| compound | symmetry | theory | energy of formation [eV/atom] |
|---|---|---|---|
| W₉O₂₄Cl₅ | P2 | r²SCAN | -2.1 |